## Ni2RuGa3 (P-3m1)
DFT (PBE) results
remark: doubtful: it includes the strain energy of another functional's geometry
enthalpy of mixing ΔH_mix from the Pm-3m end members RuGa and NiGa: 13.71 meV per atom